LDA gives TiNbC2 (Pmm2) (on the lattice of WNbC2) a near-Fermi-level density of states (DOS, window half-width ≈ 0.2 eV) of 0.827 states/eV per atom and a ⟨v_F⟩ of 2.751 10⁵ m/s.

r2SCAN predicts that Cu6Te3Se (R3) has a near-Fermi-level density of states (DOS, window half-width ≈ 0.2 eV) of 0.719 states/eV per atom.

r2SCAN+SOC predicts that tetragonal AlIn₂Ti₃ (P4/mmm) has a near-Fermi-level density of states (DOS, window half-width ≈ 0.2 eV) of 0.814 states/eV per atom.

PBEsol predicts that SrCaAu2Ga2 (P-3m1) (+1.5% uniaxial strain along [1-100]) has a near-Fermi-level density of states (DOS, window half-width ≈ 0.2 eV) of 0.528 states/eV per atom, a strain energy E_s of 1.702 meV per atom and a σ (uniaxial, tension positive) of 1.574 GPa.

optB88-vdW predicts that RuGe2 (C2/m) (at 20 GPa) has a near-Fermi-level density of states (DOS, window half-width ≈ 0.2 eV) of 0.187 states/eV per atom.

PBEsol gives orthorhombic IrN₂ (Pnnm) a near-Fermi-level density of states (DOS, window half-width ≈ 0.2 eV) of 0.353 states/eV per atom.

WC+SOC predicts that HfSc2Au (P4/mmm) has a near-Fermi-level density of states (DOS, window half-width ≈ 0.2 eV) of 0.962 states/eV per atom and a ⟨v_F⟩ of 2.718 10⁵ m/s.

LDA gives Mn2B2Si (Cmmm) (-2.4% biaxial strain in the (001) plane) a near-Fermi-level density of states (DOS, window half-width ≈ 0.2 eV) of 0.601 states/eV per atom, a strain energy E_s of 20.94 meV per atom and a mean in-plane normal stress in the tension-positive convention of -16.84 GPa.